First-principles data

* Ni3Pt (Cmmm), +3% [010]/[100] shear strain: PBEsol electronic DOS in a window of about ±0.2 eV centered on the Fermi energy 1.598 states/eV per atom, spin polarisation in the vicinity of the Fermi level -67.70 %, maximum local spin moment 0.754 Bohr magnetons, elastic strain energy 4.712 meV atom⁻¹, shear component of the stress tensor 4.279 GPa
* AlAs2Ga2P (I-4m2): HSE06@PBE calculated lowest direct band-gap energy E_dir 1.841 eV
* FH3HgMg (Amm2): r2SCAN m_e* 0.34 m_0
* Pb4PtRh (Cmme), +1% axial strain in the [100] direction: PBE (remark: doubtful) electronic DOS in a window of about ±0.4 eV centered on the Fermi energy 0.526 states/eV per atom
* wurtzite AlSb (P63mc), under biaxial strain of +1.6% in the (0001) plane: HSE06@PBE calculated band-gap energy 1.3 eV; vs experiment: unstrained AlSb (phase not stated): band gap 1.6 eV (indirect, conduction minimum at X)
* AlInO3 (R3c): PBEsol single-crystal elastic constant C13 92.35 GPa, single-crystal elastic constant C33 251.0 GPa, single-crystal elastic constant C44 93.61 GPa
* MgZnO2 (R-3m): PBE+D3 harmonic mean of the directional hole effective masses 1.101 m_0
* CTaTi (P3m1): SevenNet-l3i5 (machine-learned potential) ΔE_f -0.7 eV per atom
* HgPbSTe (P4/mmm): PBEsol ρ_calc 8.766 g/cc, mean nearest-neighbour (NN) spacing 2.914 angstrom, cell length a 4.121 angstrom, unit cell dimension c 6.330 angstrom, ⟨d_NN⟩ (Hg site, 6-fold coordination) 2.998 angstrom
* Cl4Na2Ni (I41/amd), magnetic moments reversed on every other (001) plane: PBEsol cell length a 7.775 angstrom, unit cell dimension c 10.45 angstrom, ρ_calc 2.592 g/cc, mean nearest-neighbour (NN) spacing 2.386 angstrom
* BaMnSn2 (I4/mmm): PBEsol total magnetic moment per atom 0.0 μB per atom
* CoF2 (P42/mnm), +1.6% biaxial strain in the (001) plane: HSE03 calculated band-gap energy 4.5 eV
* Al3AsP2 (I-4m2): GFN1-xTB (tight binding) Voigt–Reuss–Hill shear modulus 34.81 GPa, Hill-averaged Young's modulus 89.41 GPa, single-crystal elastic constant C11 123.9 GPa, single-crystal elastic constant C12 29.94 GPa, single-crystal elastic constant C13 53.89 GPa, single-crystal elastic constant C33 98.95 GPa
* ordered PbSi0.5Ge1.5 (P3m1): PBEsol electronic DOS in a window of about ±0.2 eV centered on the Fermi energy 0.134 states/eV per atom
* Ag2Se4SiZn (P1): MACE-MPA-0+D3(BJ) (machine-learned potential) transverse wave speed c_T in a polycrystalline solid 1.465 km/s, Debye temperature Θ_D from the average sound velocity 172.0 K
* ordered InP0.25As0.25Sb0.5 (P3m1): PBEsol lowest optical phonon frequency at Γ (imaginary shown as negative) 27.56 cm⁻¹
* Ta5SbAs3 (Cm), +2% biaxial strain in the (001) plane: PBEsol electronic DOS in a window of about ±0.2 eV centered on the Fermi energy 0.368 states/eV per atom, elastic strain energy 11.71 meV atom⁻¹, average in-plane normal stress (+ tensile, − compressive) 4.797 GPa
* Mo6PbS4Se4 (P-1), under biaxial strain of +1% in the (001) plane: GFN1-xTB (tight binding) elastic strain energy 0.936 meV atom⁻¹, average in-plane normal stress (+ tensile, − compressive) 0.862 GPa
* In3Ga2AlN6 (P3m1), +4.5% shear strain between [11-20] and [1-100]: PBEsol (remark: doubtful: the differences between the cells may be largely numerical noise or rounding) harmonic mean of the directional hole effective masses 0.207 m_0
* PtPdSi2 (P21/m): PBEsol lowest optical phonon frequency at Γ (imaginary shown as negative) 64.66 cm⁻¹
* Cr2O3 (R-3c), under biaxial strain of -0.5% in the (11-20) plane: PBEsol cell length a 4.836 angstrom, unit cell dimension c 13.67 angstrom, ρ_calc 5.443 g/cc, mean nearest-neighbour (NN) spacing 1.934 angstrom, minimum distance from O to its nearest neighbors 1.933 angstrom, longest O–X distance (X = first-shell neighbor) 1.998 angstrom; vs experiment: unstrained Cr2O3 (hexagonal, R-3c): a = 4.954, c = 13.584 Å, density 5.2 g/cm³ (listed as specific gravity)
* RuPdPtNi (Pmmm): SevenNet-0 (machine-learned potential) (remark: without LO-TO splitting) highest phonon wavenumber at q = 0 (without LO–TO splitting) 201 cm⁻¹
* In2LaO6Y (P4/mmm): PBEsol ΔE_f -2.1 eV per atom
* Ba2ZrPbO6 (P4/mmm), +1% biaxial strain in the (110) plane: vdW-DF-C09 elastic strain energy 2.872 meV atom⁻¹, average in-plane normal stress (+ tensile, − compressive) 2.905 GPa
* CuGaInO4 (R3m): PW91 electronic DOS in a window of about ±0.2 eV centered on the Fermi energy 0.308 states/eV per atom, spin polarisation in the vicinity of the Fermi level -87.35 %, maximum local spin moment 0.605 Bohr magnetons
* CrN4Nb2Zr (Cm): MACE-MPA-0 (machine-learned potential) lowest optical phonon frequency at Γ (imaginary shown as negative) 105.8 cm⁻¹
* ordered VW0.5Mo0.5S4 (P-6m2): PBE (remark: doubtful: it includes the strain energy of another functional's geometry) ΔE_f -0.9 eV per atom
* ordered Mg0.2Zn0.8O (R3m), under biaxial strain of -1.5% in the (0001) plane: PBE mean atomic volume 12 Å^3/atom
* ordered Ga0.75Al0.25P0.5As0.5 (Cm), +0.75% axial strain in the [001] direction: PBE+D3(BJ) elastic strain energy 0.469 meV atom⁻¹, longitudinal stress in uniaxial tension (+) or compression (−) 0.908 GPa
* Cs2Pt3S2Se2 (Fmm2), -2% biaxial strain in the (001) plane: PBEsol cell length a 6.379 angstrom, b 10.88 angstrom, unit cell dimension c 14.05 angstrom, ρ_calc 7.314 g/cc, mean nearest-neighbour (NN) spacing 2.654 angstrom, minimum distance from Pt to its nearest neighbors 2.326 angstrom
* ordered In0.5Ga1.5NAs (Pm): PBEsol electronic DOS in a window of about ±0.2 eV centered on the Fermi energy 0.115 states/eV per atom
* O3SiZn (Cm): PBEsol average distance from the Zn site to its first coordination shell 2.099 angstrom